First-principles data

BaCaTe₂ [R-3m] / r2SCAN+rVV10 / net magnetization 0.00 Bohr magnetons per atom
NiRhSb₃Te [P2₁] / DFT (r2SCAN) / net magnetization 0.00 Bohr magnetons per atom